DFT results

S$_{3}$Se$_{2}$TeZn$_{6}$ (space group P-4m2) by PET-OMat-S (machine-learned potential) -> lowest optical phonon at the zone centre (negative if imaginary) 42.40 cm⁻¹, mean lattice thermal conductivity at 300 K 9.195 W/(m K), lattice thermal conductivity across the c axis at 300 K 9.885 W/(m K), lattice thermal conductivity along the c axis at 300 K 7.816 W/(m K), mean lattice thermal conductivity at 300 K with a single isotope of each element 9.512 W/(m K)
Ti-Co-Al compound Ti$_{2}$CoAl$_{3}$ (space group R-3m) by DFT (r2SCAN) -> volume 14.6 Å³ per atom
Al$_{2}$Cd$_{2}$Se$_{3}$Te$_{2}$ (space group P-3m1) by LDA+U -> volume 25.9 Å³ per atom
ordered Ta$_{0.5}$Nb$_{0.5}$As$_{2}$ (space group Cm) by MACE-MPA-0 (machine-learned potential) (remark: without LO-TO splitting) -> highest zone-center phonon 260 cm⁻¹
potassium strontium tin sulfide (K$_{2}$SrSnS$_{4}$) (space group I-42m) by r2SCAN+D3(BJ) -> lowest optical phonon at the zone centre (negative if imaginary) 70.57 cm⁻¹, mean electronic relative permittivity 4.298, long-wavelength refractive index (mean over directions) 2.073, birefringence (extraordinary less ordinary index) 0.070
V-Fe-Pd compound V$_{2}$FePd$_{5}$ (space group I4/mmm), in the unit cell of Co$_{2}$FePd$_{5}$ by BEEF-vdW -> density of states within about 0.2 eV of the Fermi level 1.139 states/eV per atom, spin polarisation near the Fermi level -24.02 %, largest spin moment on one atom 3.218 μB
Ba3Mg3AsP2H3 (space group R3) by hybrid DFT (HSE06) -> calculated band gap 2.54 eV
Ba-Pd-Cu-Ga compound BaPdCuGa (space group R3m) by rev-vdW-DF2 -> formation energy -0.44 eV per atom
α-dibismuth tritelluride, uniaxially strained by -3.6% along [1-100] by vdW-DF-C09 -> calculated smallest direct gap 0.266 eV; vs experiment: unstrained Bi2Te3 (R-3m): smallest direct gap = 0.18 eV
Zr-V-Fe compound Zr$_{2}$VFe$_{3}$ (space group R-3m) by hybrid DFT (HSE06) (remark: doubtful: it includes the strain energy of another functional's geometry) -> formation energy -0.14 eV per atom
ordered PbCaI$_{0.5}$Br$_{3.5}$ (space group Cm) by rVV10 -> calculated band gap 2.76 eV
Nb2CuSi2 (space group Immm) by MS-PBEl -> formation energy -0.49 eV per atom
magnesium calcium sulfide (MgCa$_{2}$S$_{3}$) (space group Immm) by DFT (LDA) -> hole mass (harmonic mean over directions) 0.480 m_e
AsMo$_{3}$P$_{2}$ (space group R32) by hybrid DFT (HSE06) (remark: doubtful: it includes the strain energy of another functional's geometry) -> formation energy -0.58 eV per atom
W-Ni-Zn compound WNi$_{3}$Zn$_{2}$ (space group P4/mmm) by r2SCAN+rVV10 -> volume 11.9 Å³ per atom
CdN$_{2}$Si (space group I-42d) by RPA@r2SCAN -> formation energy -0.66 eV per atom
B2 iron monosilicide by r2SCAN+SOC -> density of states within about 0.2 eV of the Fermi level 0.296 states/eV per atom
Pt-Sn compound Pt$_{4}$Sn (space group I4/m) by RPA@r2SCAN -> formation energy -0.26 eV per atom
Al$_{2}$GeMgO$_{6}$ (space group R3) by DFT-PBEsol -> formation energy -2.64 eV per atom
ordered Sn$_{0.25}$Si$_{0.75}$S$_{2}$ (space group P-4) by DFT-PBEsol -> transverse speed of sound in a polycrystal 2.382 km/s, elastic Debye temperature 275.6 K
ordered Cd$_{0.5}$Hg$_{0.5}$Te (space group P-4m2), m/n superlattice, m = 1, n = 1 by DFT (r2SCAN) -> volume 35.4 Å³ per atom
Lu$_{2}$Si$_{2}$O$_{7}$ (lutetium disilicate) (space group Fd-3m) by DFT (r2SCAN) (remark: doubtful: two programs disagree under PBEsol) -> density 7.999 g/cm³; vs experiment: Lu2Si2O7 (thortveitite type, monoclinic, C2/m): density = 6.23 g/cm³
CaTiIr2Ge (space group I-4m2) by DFT (LDA) -> formation energy -0.69 eV per atom
LaCuZnGa2 (space group I-4m2) by DFT-PBEsol -> resistivity times mean free path, ρλ (in the basal plane) 13.95 10⁻¹⁶ Ω m², resistivity times mean free path, ρλ (along c) 11.00 10⁻¹⁶ Ω m², Poisson's ratio (Hill average) 0.277, longitudinal speed of sound in a polycrystal 4.561 km/s, transverse speed of sound in a polycrystal 2.533 km/s, elastic Debye temperature 318.1 K